Calculated properties

Task: estimate the rev-vdW-DF2 result for a neutral vacant tellurium site (VTe) (site 2 of 4) in WMo₃Te₈ (space group P-6m2) (36-atom supercell).
Answer: net spin moment of the cell 1.997 μB and largest spin moment on one atom 0.579 μB

Task: estimate the RPBE result for a neutral silver antisite on the gallium site (AgGa) in tetragonal AgGaS₂ (32-atom supercell) (remark: doubtful: the moment doesn't fit the electron count, so bands are partly filled on this k-mesh).
Answer: net spin moment of the cell 0.542 μB and largest spin moment on one atom 0.056 μB

Q: What does PBEsol give for Si substituting for B in GaAl2BAs4 (space group Pm) (1 in 4) (remark: doubtful)?
A: The net spin moment of the cell is 0.272 μB and the largest spin moment on one atom is 0.029 μB.

Q: What does PW91 give for copper-site nickel (NiCu) in NaCuO (space group I4/mmm) (on 1 of 12 sublattice sites) (remark: doubtful)?
A: The net spin moment of the cell is 1 μB.